| Formula | System | Theory | Remark | Result |
|---|---|---|---|---|
| pristine surface of amorphous InGaZnO4 | surface In atom (bonded to 3 O, and to C of the adsorbate; 0.6 Å below the adsorbate-free surface's top heavy atom) beside reacted InEt3 (split into C4H10In (on O) and C2H5 (on In)), adsorbate coverage of 0.86 per nm² | PBEsol ΔSCF on r2SCAN+rVV10 geometries | its lab check passed, but had no case like this; one small patch, and a learned potential made the glass; other products may be lower | In 3d5/2 BE shift from the substrate signal 0.03 eV |
| α-cristobalite SiO2(101) with 4.9 Q³ silanols/nm² | In atom (in C5H14InO; bonded to 2 C and O, and to O of the surface) of reacted InMe2(OiPr) (turned into C5H14InO (with H from the slab, on O)), adsorbate coverage of 0.61 per nm² | PBEsol ΔSCF on r2SCAN+rVV10 geometries | not checked against measurements; other products may be lower | core-level In 3d5/2 binding-energy shift (relative to In bonded to O and 2 C in gaseous InMe2(OiPr)) -0.29 eV |
| H-covered Si(100)-p(2×1) with all dimers doubly occupied (one H per dimer Si) | In atom (bonded to H and 3 Cl) of intact adsorbed InCl3, adsorbate coverage of 0.85 per nm² | r2SCAN ΔSCF on r2SCAN+rVV10 geometries | not checked against measurements; at best metastable, as a reacted form is lower; less sure, as electrons probably drifted into a level that the hole pulls down | In 3d5/2 core-level shift with respect to In bound to 3 Cl atoms in gaseous InCl3 -2.76 eV; screening term in ΔEB(In 3d5/2) relative to In bound to 3 Cl in InCl3(g) -1.84 eV |
| pristine InP(110) | surface In atom (bonded to 3 P, and to S of the adsorbate; 0.4 Å below the adsorbate-free surface's top heavy atom) beside intact adsorbed EtSH, adsorbate coverage of 0.68 per nm² | PBEsol ΔSCF on r2SCAN+rVV10 geometries | its lab check passed, but had no case like this | In 3d5/2 BE shift from the substrate signal 0.08 eV |